crystal & space group & system & theory & remark & ¹⁷O A-tensor eigenvalue of smallest magnitude [MHz] & intermediate-magnitude principal value of the ¹⁷O hyperfine tensor [MHz] & ¹⁷O HFC principal value Aii (greatest in magnitude) [MHz] & core spin-polarisation contribution to A_iso(¹⁷O) [MHz] \\
\hline
zircon-type hafnium silicate & - & P substitutional on Si, charge -2, spin 1/2, about C1 symmetry, nucleus: O with 1 Si at 1.67 Å and 2 Hf at 2.10 to 2.12 Å, 2.72 Å from the atom with the most spin & DFT-HSE06 & this charge is never the stable one & -15.4 & -15.6 & -21.4 & 1.12 \\
α-quartz SiO2 & P3221 & Cu on Si's site, charge +1, spin 2, about C2 symmetry, nucleus: O with 2 Si at 1.59 to 1.63 Å, 4.22 Å from the atom with the most spin, mean of 2 alike & DFT-HSE06 & a lower, rearranged state exists & -0.24 & -0.30 & -5.85 & 1.44 \\
baddeleyite-type hafnium oxide & - & Ni in an interstitial position, charge +3, spin 1/2, about C1 symmetry, nucleus: O with 1 Ni at 1.83 Å and 3 Hf at 2.19 to 2.28 Å, 1.83 Å from the atom with the most spin & DFT-HSE06 & - & 2.70 & -7.05 & -7.21 & -4.42 \\
wurtzite zinc oxide & P63mc, No. 186 & Cr substitutional on Zn, charge +2, spin 1, about C3v symmetry, nucleus: O with 4 Zn at 1.94 to 1.99 Å, 3.79 Å from the atom with the most spin, mean of 6 alike & DFT-HSE06 & - & -0.24 & -0.32 & -0.90 & 0.04 \\